crystal & space group & system & measured & theory & remark & result \\
\hline
InMoO4F & C2/m & -1.5% uniaxial strain along [001] & - & HSE06 & - & calculated smallest valence-to-conduction band gap at the same k-point 5.590 eV \\
tetragonal Ru₂Mg₂P & P4/mbm & - & - & r²SCAN & - & unit-cell parameter a 6.004 Å; cell parameter along the c axis 4.340 Å; volumetric mass density 5.981 g/cc; average nearest-neighbor distance 2.438 Å \\
SrPbO3 & I4/mcm & - & - & HSE06 & - & Γ-point frequency of the computational cell's topmost phonon branch 680.3 cm-1 \\
Al7N3Sb4 & R3 & - & - & PBEsol & - & elastic stiffness constant C13 59.21 GPa; elastic stiffness constant C33 169.2 GPa; elastic stiffness constant C44 15.25 GPa; isotropic Poisson ratio (VRH) 0.357; longitudinal wave speed cL in a polycrystal 5.191 km s⁻¹; shear sound speed (polycrystalline) 2.449 km s⁻¹ \\
GaAl3N4 & P-43m & +1.5% biaxial strain in the (111) plane & - & r²SCAN & - & unit-cell parameter a 4.437 Å; volumetric mass density 3.930 g/cc; average nearest-neighbor distance 1.904 Å; shortest N–neighbor distance in the first coordination shell 1.894 Å; longest N bond length in the first coordination shell 1.971 Å; εzz (z normal to the (111) plane) -0.540 % \\
monoclinic InAlGa₂As₃Sb & Cm & - & - & MACE-MPA-0 (machine-learned potential) & - & longitudinal wave speed cL in a polycrystal 4.306 km s⁻¹; shear sound speed (polycrystalline) 2.333 km s⁻¹; Debye temperature (elastic) 260.0 K \\
tetragonal ordered In₀.₄Al₀.₆P & I-4m2 & - & - & LDA & - & lowest optical-branch frequency at the BZ center (negative for an imaginary mode) 58.38 cm-1 \\
orthorhombic Al₃Ta₂Si & Fmmm & - & - & PET-MAD-S 1.6 (machine-learned potential) & - & lowest optical-branch frequency at the BZ center (negative for an imaginary mode) 34.55 cm-1 \\
BeSe & P42/mnm & - & BeSe (F-43m): band gap = 4.0 eV & HSE06 & - & calculated electronic band gap 3.77 eV \\
tetragonal ordered ZnSe₀.₅S₀.₅ & P-4m2 & 3/3 SL & - & PET-OMat-S (machine-learned potential) & - & lattice thermal conductivity (κxx + κyy + κzz)/3 at room temperature 11.84 W/(m·K); lattice contribution to the thermal conductivity normal to the c axis at room temperature 12.49 W/(m·K); c-axis lattice thermal conductivity at room temperature 10.55 W/(m·K); Tr(κL)/3 at room temperature with zero isotopic mass variance 12.29 W/(m·K) \\
tetragonal TaAlPb₂O₆ & P4/mmm & - & - & HSE06 & - & volume per atom 12.2 Å^3/atom \\
rhombohedral RhInTe₂ & R-3m & - & - & HSE06 & doubtful: it includes the strain energy of another functional's geometry & formation energy per atom -0.34 eV/atom \\
orthorhombic SiSeS & I2₁2₁2₁ & - & - & HSE06 & doubtful: it includes the strain energy of another functional's geometry & energy relative to the composition-weighted average of SiS₂ and SiSe₂ in their I-42d forms 7.055 meV/atom \\
trigonal Ni₃Ti₂ZrSi₃ & P3m1 & +1.5% isotropic strain within the (0001) plane & - & MACE-MPA-0 (machine-learned potential) & - & ΔE vs. the undeformed cell 5.471 meV/atom; avg. in-plane stress (+ = tension) 3.812 GPa \\
rhombohedral GaInB₂N₄ & R3m & - & - & r²SCAN & doubtful & average high-frequency dielectric constant 6.192; orientationally averaged refractive index in the long-wavelength limit 2.488 \\
orthorhombic Ga₂B₃P₅ & Imm2 & - & - & SCAN & - & electron effective mass 0.32 m_e \\
SrCaO2 & R-3m & - & - & r²SCAN & - & hole eff. mass (directional harmonic avg.) 0.881 m_e \\
orthorhombic WZrB₄ & Immm & - & - & HSE06 & - & volume per atom 9.3 Å^3/atom \\
tetragonal AgCu₃Cl₄ & I-42m & -0.8% isotropic strain within the (001) plane & - & MACE-MPA-0+D3(BJ) (machine-learned potential) & - & volume per atom 20.6 Å^3/atom \\
tetragonal CuNa₂AsS₄ & I-42m & - & - & HSE06 & - & calculated electronic band gap 2.08 eV \\
rhombohedral AlSc₂Rb₃Sb₃H₃ & R3 & - & - & PBEsol & - & electron effective mass 1.04 m_e \\
rhombohedral Al₅P₂As₂Sb & R3m & - & - & MACE-MPA-0 (machine-learned potential) & - & formation energy per atom -0.44 eV/atom \\
orthorhombic GaInS₃ & Cmc2₁ & uniaxial strain ε = -3% along [100] & - & MACE-MPA-0+D3(BJ) (machine-learned potential) & - & ΔE vs. the undeformed cell 6.192 meV/atom; uniaxial normal stress (compression negative) -3.068 GPa \\
triclinic PdS₂Cl₆ & P-1 & pressurized to 4 GPa & - & PET-OMAD-S+D3(BJ) (machine-learned potential) & doubtful: it relaxed to a cell whose proportions differ from the given one's by over 8% & lowest optical-branch frequency at the BZ center (negative for an imaginary mode) 69.26 cm-1 \\
rhombohedral ordered Sr₁.₇₅Ca₀.₂₅P & R3m & - & - & optB88-vdW & - & density of states within about 0.4 eV of the Fermi energy 0.539 states/eV per atom \\
orthorhombic Cu₂AgAsO₄ & Pmn2₁ & - & - & LDA & doubtful: it includes the strain energy of another functional's geometry & formation energy per atom -0.87 eV/atom \\
tetragonal PtTa & P4/mmm & - & - & LDA & - & density of states within about 0.2 eV of the Fermi energy 0.574 states/eV per atom; mean magnitude of the group velocity on the Fermi surface 6.193 10⁵ m/s; free-carrier plasma energy averaged over all directions 6.510 eV; Drude plasma frequency for light polarized in the basal plane 6.669 eV; ħω_p,c 6.180 eV; directionally averaged resistivity–mean free path product 8.426 10⁻¹⁶ Ω m² \\
orthorhombic ScGe₂ & Cmcm & - & - & optB86b-vdW & doubtful: it includes the strain energy of another functional's geometry & formation energy per atom -0.63 eV/atom \\
trigonal B₃PAsSb & P3m1 & pressurized to 2 GPa & - & r²SCAN & - & calculated electronic band gap 0.62 eV \\
orthorhombic Nb₅Zr & Cmmm & pressurized to 7.5 GPa & - & r²SCAN & - & volume per atom 17.9 Å^3/atom \\
rhombohedral BSe & R-3m & pressurized to 1 GPa & - & PBEsol on HSE06 bands + spin-orbit coupling & doubtful & hole mobility at room temperature averaged over x, y and z 433.5 cm²/(V s); hole drift mobility μp (∥ c, T = 300 K) 745.5 cm²/(V s) \\
monoclinic Ca₅SrSe₆ & C2/m & - & - & HSE06 & - & formation energy per atom -2.21 eV/atom \\